Calculated properties

PBEsol predicts that MgH2WO5 [P-1] has a density of 4.535 g/cm³, a mean distance to the nearest neighbour of 1.546 Å, a lattice constant a of 5.677 Å, a lattice constant b of 5.826 Å, a lattice constant c of 6.881 Å and a mean distance from W to its 4 nearest neighbours of 1.791 Å.

PBE+D3 predicts that In₂AlGaO₆ [R3, No. 146] (remark: doubtful: it includes the strain energy of another functional's geometry) has an energy of mixing from InAlO3 and InGaO3 in the R32 structure of -1.798 meV/atom.

HSE06 predicts that the (110) facet of rock-salt AlN (slab thickness = 8.6 Å) has a calculated band gap of 2.20 eV. Measurements on bulk AlN (phase not stated) find a band gap of 5.9 eV (298 K, listed as indirect).

PET-OMat-S (machine-learned potential) predicts that a bismuth-on-silicon substitution in Cd₂GeSiO₆ [R3, No. 146] (1 in every 4 substituted) has a substitution energy of 5.81 eV.

PBE predicts that the (110) facet of double perovskite Ba₂CaMoO₆ (slab thickness = 12.0 Å) has an ionization energy of 4.93 eV.

r²SCAN+rVV10 gives the (010) surface of FeCoB2 [Amm2] (7.2 Å film) (remark: doubtful: it includes the strain energy of another functional's geometry) a surface energy of 3.38 J/m2.

PBE+D3(BJ) gives a sheet of In3Se2S [Cm] (1 layer) a mean distance to the nearest neighbour of 2.600 Å, a height between the outermost atoms of 5.444 Å, a lattice constant a of 3.979 Å and a lattice constant b of 20.63 Å.

SevenNet-0+D3(BJ) (machine-learned potential) predicts that SrCaTi₂O₆ [Fm3̄m, No. 225] (remark: doubtful: the cell and its end members may not have kept one structure) has an energy of mixing from SrTiO3 and CaTiO3 in the Pm-3m structure of 1.921 meV/atom.

PBEsol predicts that PbAlGaO₄ [Cc, No. 9] has a density of 5.969 g/cm³, a mean distance to the nearest neighbour of 1.852 Å, a lattice constant a of 5.172 Å, a lattice constant b of 9.291 Å, a lattice constant c of 8.520 Å and a β of the conventional cell of 90.02 °.

PET-OMat-S (machine-learned potential) predicts that the (112̄0) facet of GeSiCSn [P3m1, No. 156] (slab thickness = 7.4 Å) has a surface energy of 0.79 J/m2.

PBEsol gives a neutral silicon-on-tin antisite defect in Sn₂GeSiO₈ [C2/m, No. 12] (36-atom host supercell, chemical potentials taken from the elemental phases) a formation energy of -2.64 eV.

non-SCC DFTB (tight binding) gives the (010) surface of SiO2 [Cc] (4.4 Å film) a surface energy of 0.70 J/m2. Experiment gives SiO2 (phase not stated) a mean surface energy of 0.307 J/m² (silica).

PBE gives the (010) facet of Si₂GeN₄ [P2₁/m, No. 11] (slab thickness = 4.5 Å) a calculated smallest direct gap of 0.642 eV.

vdW-DF-C09 gives a neutral hydrogen interstitial defect in Sn₃Ge₈C [Pm, No. 6] (24-atom host supercell) a density of states within about 0.4 eV of the Fermi level of 0.166 states/eV per atom.

PBE gives a film, in (110) orientation, of InLiO (ca. 9 Å thick, in the ordered crystal's own setting, outermost In sites occupied by Au) a density of states within about 0.2 eV of the Fermi level of 0.189 states/eV per atom.

r²SCAN+rVV10 gives NbMoAs4 [C2/m] a density of states within about 0.2 eV of the Fermi level of 0.536 states/eV per atom.

PBE+D3(BJ) gives a phosphorus-on-selenium substitution (site 2 of 4) in WHf₃Se₈ [Pmm2, No. 25] (1 in every 16 substituted) a density of states within about 0.4 eV of the Fermi level of 0.412 states/eV per atom.

PBEsol predicts that the (010) surface of Ca2CuO3 [Immm] (3.8 Å film) has a density of states within about 0.2 eV of the Fermi level of 0.589 states/eV per atom.

PBE predicts that NiAgIn₃ [P3m1, No. 156] has a volume of 20.7 Å³/atom.

PBE+D3(BJ) predicts that Sn₂SSe₃ [Cm, No. 8] has a hole mass (harmonic mean over directions) of 0.641 m_e.

r²SCAN predicts that the (010) facet of TaWSi₄ [Cmmm, No. 65] (slab thickness = 11.9 Å) has a density of states within about 0.2 eV of the Fermi level of 0.364 states/eV per atom.

PET-MAD-S 1.6 (machine-learned potential) predicts that the (11-20) surface of Li2HCl [R-3m] (15.0 Å film) has a surface energy of 0.29 J/m2.

PBE gives the (001) facet of ZrSnO₄ [I4₁/amd, No. 141] (slab thickness = 5.2 Å) a mean distance to the nearest neighbour of 2.041 Å, a distance between the film's outermost nuclei of 5.156 Å and a shortest distance between two atoms of 1.968 Å.

PBEsol gives Ta substituting for Sb in LaSbO4 [Pbcn] (1 in 8) a calculated widest gap near the Fermi level of 3.174 eV and a calculated gap between filled and empty levels of 3.174 eV.